DFT results

1. Ag1 In1 Se4 Si1 (space group I-4): r2SCAN+rVV10 11 component of the elastic stiffness tensor in Voigt notation 55.1 GPa, 12 component of the elastic stiffness tensor in Voigt notation 28.4 GPa, 13 component of the elastic stiffness tensor in Voigt notation 31.3 GPa, 33 component of the elastic stiffness tensor in Voigt notation 51.9 GPa, 44 component of the elastic stiffness tensor in Voigt notation 25.8 GPa, 66 component of the elastic stiffness tensor in Voigt notation 28.4 GPa
2. Au1 Pd1 Sb2 (space group P-3m1): r2SCAN 11 component of the elastic stiffness tensor in Voigt notation 129 GPa, 12 component of the elastic stiffness tensor in Voigt notation 95.0 GPa, 13 component of the elastic stiffness tensor in Voigt notation 68.3 GPa, 33 component of the elastic stiffness tensor in Voigt notation 173 GPa, 44 component of the elastic stiffness tensor in Voigt notation 14.0 GPa, 14 component of the elastic stiffness tensor in Voigt notation 0.7 GPa